Calculated properties

Task: estimate the r²SCAN result for BaNbF6 in R-3m, No. 166 (remark: the magnetic order is undecided).
Answer: total magnetic moment per atom 0.1 μB per atom

Task: estimate the r²SCAN result for Rb3RaH5 in P-3m1, No. 164.
Answer: total magnetic moment per atom 0.0 μB per atom

Q: What does r²SCAN give for Cu2HfGeS4 in Cm?
A: The total magnetic moment per atom is 0.0 μB per atom.

Q: What does r2SCAN+rVV10 give for B1 strontium telluride?
A: The total magnetic moment per atom is 0.0 μB per atom.

Q: What does HSE06+D3 give for MgGa2S4 in P-3m1?
A: The total magnetic moment per atom is 0.0 μB per atom.

Q: What does r²SCAN give for Ca3Si4 in C2/c?
A: The total magnetic moment per atom is 0.0 μB per atom.

Q: What does r²SCAN give for LiTa3N4 in Pm-3m?
A: The total magnetic moment per atom is 0.0 μB per atom.

Task: estimate the r²SCAN result for TiNbSi3Sb in Pmmn.
Answer: total magnetic moment per atom 0.0 μB per atom

Q: What does r²SCAN give for NaBa3SbO6 in R-3c, No. 167?
A: The total magnetic moment per atom is 0.0 μB per atom.

Task: estimate the r²SCAN result for CsRbSn2I5Cl in Pmc21.
Answer: total magnetic moment per atom 0.0 μB per atom

Task: estimate the r²SCAN result for Ba4CeO6 in R-3c, No. 167.
Answer: total magnetic moment per atom 0.0 μB per atom

Task: estimate the r²SCAN result for Tl2ZnF4 in I4/mmm, No. 139.
Answer: total magnetic moment per atom 0.0 μB per atom

Q: What does r2SCAN+rVV10 give for MgNiSb2F16 in P-1, No. 2?
A: The total magnetic moment per atom is 0.0 μB per atom.

Q: What does r²SCAN give for CaHf4Pd3 in P4/mmm, No. 123?
A: The total magnetic moment per atom is 0.0 μB per atom.

Q: What does r²SCAN give for SrNi2As2 in I4/mmm, No. 139?
A: The total magnetic moment per atom is 0.0 μB per atom.

Task: estimate the r²SCAN result for nickel digermanide in Fm-3m, No. 225.
Answer: total magnetic moment per atom 0.0 μB per atom